DFT results

HSE06 run on ordered MgSe0.2S0.8 in R-3m, #166 finished: magnetic moment per atom = 0.0 Bohr magnetons per atom
r²SCAN run on Li4Ag7Cd in P-1 finished: magnetic moment per atom = 0.0 Bohr magnetons per atom